DFT results

[ωB97X-D3(BJ)] gaseous Mg(EtCp)F⁻, doublet, anion of: (ethylcyclopentadienyl)fluoromagnesium: distance from the Mg centre to the nearest ligand C atom = 2.431 Å, maximum centre-to-ligand Mg–C distance = 2.506 Å, R_Mg–F = 1.837 Å, EtCp-Mg-F angle = 123 degrees